Q: What does ωB97M-V//r2SCAN+rVV10 give for Mo(CO)6 adsorbed on a full inhibitor layer of (dimethylamino)dimethyl(octyl)silane (bound by SiMe2(nOct)(NMe2) + H* → SiC10H23* + C2H7N; 2.7 per nm²) on a-Al2O3 slab with 7.2 surface OH per nm² (lateral cell area: 1.11 nm²) (remark: not checked against measurements; one patch of a glass that a learned potential made; the slab has a lower form)?
A: The adsorption energy for molecular (undissociated) adsorption, negative if favourable is -0.77 eV.